Calculated properties

crystal	system	functional	remark	lowest-formation-energy charge state across the whole amorphous InGa$_{3}$Zn$_{2}$O$_{8}$ band gap [e]
interstitial Zn near the interface of amorphous Al2O3 on amorphous InGa3Zn2O8	4.7 Å into the amorphous InGa3Zn2O8 from interface 2, bonded to 5 O at charge +2	DFT-r2SCAN	one site in one model; shallow levels aren't counted; includes a wider rearrangement of the stack; the defect moves or rebonds away from this site	2